{"compound": "bare Cu2O(111)", "system": "surface Cu atom (bonded to O, and to F of the adsorbate; 1.1 Å below the adsorbate-free surface's top heavy atom; one of 4 alike) beside reacted NF3 (split into NO (with O from the slab, with no bond to the surface) and 3 × F (on Cu)), coverage 0.81 per nm²", "method": "r2SCAN ΔSCF on r2SCAN+rVV10 geometries", "remark": "its lab check passed, but had no case like this; another termination may be more stable; the surface is metastable, as it has a lower form; includes a rearrangement of the slab; other products may be lower; less sure for a transition metal in a compound", "initial-state part of the Cu 2p3/2 shift (relative to the substrate's own line) [eV]": -0.19}